First-principles data

With DFT (PBEsol), we obtain for Co$_{Ni}^{0}$ (next to 8 Al, 2 Co and 4 Rh) in Rh$_{3}$CoNi$_{3}$Al$_{7}$ in No. 1 (28-site supercell, all Δμ = 0 relative to the elemental phases) a defect formation energy of -0.02 eV.

Calculations on V$_{As}^{0}$ in HfNi$_{7}$As$_{2}$ in No. 139 (50-site supercell, all Δμ = 0 relative to the elemental phases) with DFT (PBEsol) yield a defect formation energy of 2.54 eV.